Σ55 (756)[11-2] symmetric tilt grain boundary in bcc W / r2SCAN (remark: not checked against measurements) / separation work with plain, relaxed crystal surfaces as the final state 5.11 J/m^2 / ideal brittle fracture energy of the perfect lattice on the GB planes 7.85 J/m^2
the (50-51) twin boundary in WC-type MoP / r2SCAN (remark: not checked against measurements; a lower structure may exist; may depend on the cell's size) / separation work with plain, relaxed crystal surfaces as the final state 3.82 J/m^2
the Σ25 (534)[11-2] symmetric tilt grain boundary in bcc Nb / r2SCAN (remark: not checked against measurements; may depend on the cell's size) / separation work with plain, relaxed crystal surfaces as the final state 4.05 J/m^2
Σ3 [1-10]((44-5)/(-2-27)) asymmetric tilt GB of fcc Rh / r2SCAN (remark: not checked against measurements) / separation work with plain, relaxed crystal surfaces as the final state 3.86 J/m^2 / ideal brittle fracture energy of the perfect lattice on the GB planes 5.12 J/m^2